Calculated properties

isolated slab with 6 metal-atom layers built from bulk P21/c HfO$_2$ in the (001) orientation, 2×1 cell, bare, doped with 2 La for Hf and 1 O vacancy per 53 Å² cell, dopants in the outermost cation layer
functional: r2SCAN on r2SCAN+rVV10 geometries
remark: not checked against measurements; includes a lasting rearrangement of the host
solution energy (taking up hexagonal La2O3 and giving off monoclinic HfO2): -0.905 eV per La
change on doping in the vacuum-level step (face near the dopants minus far face): -1.83 eV